Calculated properties

Sr2In6Si [P-3m1]; AM05; density of states N(E) averaged over approximately E_F ± 0.2 eV: 0.464 states/eV per atom
MgIr₂Sn₂ [Pmmn]; DFT-r2SCAN; unit-cell edge length a: 4.317 Å; length of lattice vector b: 4.460 Å; lattice constant c: 9.763 Å; crystallographic density D_x: 11.42 g/cm3; mean nearest-neighbor separation: 2.695 Å